First-principles data

Task: estimate the r2SCAN result for Cl at an interstitial site (Cl$_{\mathrm{i}}$) in cubic IrAl (space group Pm$\bar{3}$m, No. 221) (most stable site, Cl next to 2 Al and 2 Ir) (remark: the real crystal is probably full of vacancies, unlike this ideal one; rough, from a coarse k-mesh).
Answer: relaxation volume 26.7 Å³

Task: estimate the HSE06 result for wurtzite ZnO with Mg on 25% of the cation sites, with the dopants filling whole columns along c (stress-free, Zn36Mg12O48 cell) (remark: not checked against measurements).
Answer: kt² 9.6 %

Task: estimate the r2SCAN+rVV10 result for the reaction SiH2Cl* → SiHCl* + H* (decomposition of an adsorbed fragment; the group's H moves to a surface Si atom that is three or more bonds from its site, and its Si atom bonds to a surface Si atom that is two bonds from its site) at the two atoms of one dimer (Si-SiH2Cl and Si-Cl) on Si(001)-2×1 surface with a single subsurface C atom beneath the reactive site, otherwise clean (2.36 nm² cell) (remark: other bonds change too).
Answer: interatomic distance of the newly created H-Si bond in the reaction product 1.49 Å and Si–Si distance for the bond formed in the reaction, in the product 2.39 Å

Task: estimate the rev-vdW-DF2//r2SCAN+rVV10 result for the reaction Ru(cymene)(chd) → Ru(cymene)* + chd* (Ru(cymene)(chd) = (1,3-cyclohexadiene)(p-cymene)ruthenium) at a full inhibitor layer of acetylacetone (enol) (bound by Hacac → C5H7O2* + ½ H2; 2.5 per nm²) on bare Ru(0001) slab (1.57 nm² cell) (remark: not checked against measurements; from a constrained structure, not a true saddle; its electronic state is in doubt; the inhibitors move aside, over an unknown barrier).
Answer: transition-state energy referenced to the reactants at infinite separation 2.98 eV, activation barrier from the adsorbed state 3.88 eV and ΔE‡ shift of the TS level by the inhibitor (inhibited − uninhibited, best site on each) 5.19 eV

Task: estimate the binary-encounter-Bethe (BEB) theory on Hartree-Fock orbitals with an ωB97M-V threshold result for gaseous MoO(OEt) (name: ethoxooxomolybdenum) (remark: not checked against measurements; Hartree-Fock's electronic state may differ from DFT's).
Answer: Maxwellian electron-impact ionization rate coefficient at T$_{e}$ = 2 eV 4.1e-16 m³/s, Maxwellian electron-impact ionization rate coefficient at T$_{e}$ = 3 eV 2.6e-15 m³/s, Maxwellian electron-impact ionization rate coefficient at T$_{e}$ = 5 eV 1.6e-14 m³/s and Maxwellian electron-impact ionization rate coefficient at T$_{e}$ = 10 eV 8e-14 m³/s

Q: What does r2SCAN + a wind-force scattering model give for a single Mo self-diffusion hop by the vacancy mechanism in monoclinic Al$_{8}$Mo$_{3}$ (space group C2/m, No. 12) (3.63 Å jump with fractional vector 0, -1, 0, from the 4i Mo site to an equivalent one, cell with β = 101°) (remark: this method missed its lab check; the scattering model may not suit this case; may be far off, as the crystal has few carriers; the calculated sign isn't robust; its sign is often wrong in transition metals)?
A: The wind effective valence times resistivity, K, with the current parallel to the atomic jump (negative sign for a wind force along the electron flow) is 1062 micro-ohm cm.

Q: What does LDA give for Be-doped wurtzite ZnO with Be on 8.33% of cation sites ((0001) film at +2% biaxial strain, one quasi-random Zn44Be4O48 cell, single domain) (remark: not checked against measurements)?
A: The 33 component of the piezoelectric stress tensor e is 1.57 C m⁻², the 31 component of the piezoelectric stress tensor e is -0.51 C m⁻², the 15 component of the piezoelectric stress tensor e is -0.44 C m⁻² and the clamped-film piezoelectric coefficient e$_{31}$,f is -1.36 C m⁻².

Q: What does ωB97M-V//PBE0-D3(BJ) give for the gas-phase reaction PF4 → PF3 + F?
A: The bond dissociation energy at 298 K (as an enthalpy) is 225.2 kJ mol⁻¹, the Δ$_{r}$G (298 K, 1 bar) is 187 kJ mol⁻¹, the Δ$_{r}$G (500 K, 1 bar) is 160 kJ mol⁻¹ and the Δ$_{r}$G (700 K, 1 bar) is 134 kJ mol⁻¹.